With ωB97X-D3(BJ), we obtain for gaseous Ir(iPr-amd)(CO)⁺ (doublet, cation of: carbonyl(N,N'-diisopropylacetamidinato)iridium) a shortest Ir–N bond length (central atom to ligand) of 1.878 angstrom, a longest center-to-ligand Ir–N distance of 2.066 angstrom, an Ir–C distance (center to ligand) of 1.894 angstrom, a minimum bond angle θ(C–Ir–N) of 103 deg, a θ_max(C–Ir–N) of 169 deg and an angle between two Ir–N bonds of 65 deg.